Calculated properties

## Cu2HfNa2Te4 in C2/m
BEEF-vdW results
density of states within about 0.2 eV of the Fermi level: 0.109 states/eV per atom

## RhZr in Cmcm
DFT (PBEsol) results
density of states within about 0.2 eV of the Fermi level: 0.721 states/eV per atom
mean Fermi velocity: 3.943 10⁵ m/s
Drude plasma energy (mean over directions): 4.417 eV
resistivity times mean free path, ρλ (mean over directions): 11.60 10⁻¹⁶ Ω m²

## C40 Si2V, strained +2.25% in shear between [11-20] and [1-100]
HSE12s results
density of states within about 0.2 eV of the Fermi level: 0.373 states/eV per atom
energy relative to the unstrained cell: 3.497 meV/atom
shear stress: 4.079 GPa

## SrIrNiB2 in I-4m2
HSE06 hybrid DFT results
density of states within about 0.2 eV of the Fermi level: 0.252 states/eV per atom

## AlNi4PPd in P4/mmm
vdW-DF3-opt1 results
density of states within about 0.2 eV of the Fermi level: 0.188 states/eV per atom

## Cu2VS4 in P-42m, +2.4% biaxial strain in the (001) plane
optB88-vdW results
density of states within about 0.2 eV of the Fermi level: 0.801 states/eV per atom
energy relative to the unstrained cell: 7.068 meV/atom
mean in-plane stress, positive in tension: 2.096 GPa

## NiW3B4 in Cm, +5.4% shear strain between [100] and [010]
HISS results
density of states within about 0.2 eV of the Fermi level: 0.216 states/eV per atom
energy relative to the unstrained cell: 21.02 meV/atom
shear stress: 12.69 GPa

## N3Ta4 in I4/mmm, uniaxially strained by +0.8% along [001]
TM results
density of states within about 0.2 eV of the Fermi level: 0.301 states/eV per atom

## BaBiLi2P in I4mm
DFT-LDA results
density of states within about 0.2 eV of the Fermi level: 0.197 states/eV per atom

## AuCuPt2 in P4/mmm
OFR2 results
density of states within about 0.2 eV of the Fermi level: 0.933 states/eV per atom
mean Fermi velocity: 4.124 10⁵ m/s

## BaGePd2 in R-3m
r²SCAN+rVV10 results
density of states within about 0.2 eV of the Fermi level: 0.572 states/eV per atom

## O2VW in R-3m
HSE06 hybrid DFT results
density of states within about 0.2 eV of the Fermi level: 0.392 states/eV per atom
mean Fermi velocity: 4.787 10⁵ m/s